1. Mn at the Σ3 (111)[1-10] symmetric tilt grain boundary in fcc Ir, one solute atom per 0.77 nm²: DFT (r2SCAN) (remark: not checked against measurements) surface binding energy of the solute relative to a substitutional site in bulk Ir, negative for binding, at the most stable site on either fracture surface -0.31 eV